Simulation summary

With PBEsol on HSE06 geometries, we obtain for a pair made of a vacancy on the silicon sublattice and sulfur replacing carbon in 4H-SiC (4H polytype, charge +1, spin 3/2, on the hexagonal site of Si and the quasi-cubic site of C, about Cs symmetry, nucleus: Si with 4 C at 1.84 to 1.89 Å, 1.84 Å from the atom with the most spin) (remark: a state with opposed spins is lower; the ground state is unsure; the isotropic part lacks core polarization) an A_iso(²⁹Si) of 8.38 MHz and an anisotropic ²⁹Si hyperfine constant b (A∥ = a + 2b) of 0.13 MHz.